Calculated properties

[DFT (PBEsol)] trigonal TaMg2Se3 in P-3m1: stiffness matrix element C33 = 129.1 GPa, stiffness matrix element C44 = 56.37 GPa, ν_VRH = 0.276, polycrystalline P-wave velocity = 4.568 km/s, isotropic aggregate V_S = 2.543 km/s, Debye temperature derived from elastic moduli = 315.7 K
[DFT (PBEsol)] tetragonal Al2NiB2 in P4/mbm (remark: doubtful): stiffness matrix element C33 = 338.3 GPa
[r2SCAN meta-GGA] AmBi in R-3m: stiffness matrix element C33 = 51.21 GPa, stiffness matrix element C44 = 34.37 GPa, Γ-point frequency of the computational cell's topmost phonon branch = 102.3 cm^-1, maximum spin magnetic moment on a single atom = 6.494 μ_B, ν_VRH = 0.321, polycrystalline P-wave velocity = 2.452 km/s
[DFT (PBEsol)] trigonal YGeTaO6 in P312: stiffness matrix element C33 = 194.9 GPa, stiffness matrix element C44 = 78.49 GPa, median optical transition energy E_med = 8.459 eV, ν_VRH = 0.304, polycrystalline P-wave velocity = 6.306 km/s, isotropic aggregate V_S = 3.346 km/s
[DFT (PBEsol)] FrKNaSb in P-3m1: stiffness matrix element C33 = 11.20 GPa, stiffness matrix element C44 = 8.22 GPa, ν_VRH = 0.234, polycrystalline P-wave velocity = 2.307 km/s, isotropic aggregate V_S = 1.359 km/s, Debye temperature derived from elastic moduli = 129.3 K
[DFT (PBEsol)] tetragonal ZnMg3N2O in P4/mmm: stiffness matrix element C33 = 320.5 GPa, stiffness matrix element C44 = 44.24 GPa, ν_VRH = 0.268, polycrystalline P-wave velocity = 7.473 km/s, isotropic aggregate V_S = 4.204 km/s, Debye temperature derived from elastic moduli = 624.1 K
[BEEF-vdW] beta-cristobalite silica in I-42d: stiffness matrix element C33 = 91.14 GPa, stiffness matrix element C44 = 25.14 GPa, ν_VRH = 0.103, polycrystalline P-wave velocity = 5.660 km/s, isotropic aggregate V_S = 3.766 km/s, Debye temperature derived from elastic moduli = 496.0 K [expt.: SiO2 (amorphous): Poisson's ratio = 0.17 (glass), longitudinal speed of sound = 5950 m/s (approximate, in silica optical fiber), transverse speed of sound = 3765 m/s (293 K, fused quartz); SiO2 (hexagonal): Debye temperature = 602 K (from elastic constants)]
[DFT (PBEsol)] tetragonal Zn2Ir2La in I4/mmm: stiffness matrix element C33 = 188.8 GPa, stiffness matrix element C44 = 4.04 GPa, ν_VRH = 0.447